DFT results

## amorphous InGaZnO4 of low density (4.75 g/cm³), In atom (bonded to 5 O; to 6 O without the defect; 2.61 Å from the defect) at an O vacancy holding one H (charge -1; as H on metal; the missing O was bonded to 2 In, 1 Ga and 1 Zn; nearest metals Zn at 2.1 Å, Ga at 2.2 Å, In at 2.6 Å, Ga at 3.2 Å and In at 3.2 Å)
LAK on r2SCAN geometries results
remark: such values missed their lab check, which had only other elements; a learned potential made the glass; it may ionize in a larger cell; metals trap two of the electrons, and in HSE06 such forms are almost never as stable as charge +1; includes a lasting rearrangement of the glass
quadrupole coupling C_Q of ¹¹⁵In: -331 MHz